- rhombohedral CsKPtH2 (R3m): r2SCAN+rVV10 mean electron effective mass 0.75 electron masses
- triclinic C18H14Cl2PdS2 (P-1): r2SCAN+rVV10 mean electron effective mass 18.00 electron masses
- monoclinic Na3CrPu2Se6 (C2/m): r²SCAN mean electron effective mass 2.30 electron masses
- tetragonal magnesium orthosilicate (I-42d): r²SCAN mean electron effective mass 0.42 electron masses
- monoclinic strontium orthotitanate (P21/c): r²SCAN mean electron effective mass 1.80 electron masses
- PtIrI6Br (P312): r2SCAN+rVV10 mean electron effective mass 1.70 electron masses
- Cs3LaBi2O6 (P-3m1): r2SCAN+rVV10 mean electron effective mass 1.80 electron masses
- orthorhombic Sr5VN5 (Pbcm): r²SCAN mean electron effective mass 0.57 electron masses
- triclinic C20H14BrClN2O2 (P-1): r2SCAN+rVV10 mean electron effective mass 46.00 electron masses
- KLi6BiO6 (R-3m): r²SCAN mean electron effective mass 0.57 electron masses
- cubic Fr2PoCl6 (Fm-3m): r2SCAN+rVV10 mean electron effective mass 0.70 electron masses
- hexagonal CsLuSe2 (P63/mmc): r2SCAN+rVV10 mean electron effective mass 0.45 electron masses
- orthorhombic K2LiAgTe2 (Ibam): r2SCAN+rVV10 mean electron effective mass 0.24 electron masses
- Hf2ON2 (P1): r²SCAN mean electron effective mass 0.69 electron masses
- monoclinic Tl3CeSb2Se6 (C2/m): r2SCAN+rVV10 mean electron effective mass 0.22 electron masses
- C6H10S2 (P21/c): r2SCAN+rVV10 mean electron effective mass 0.84 electron masses